Computed values

Calculations on Co2IrTa [P4/mmm, #123] with PBEsol (remark: without LO-TO splitting) yield a highest-frequency Γ mode without LO–TO splitting of 243 1/cm.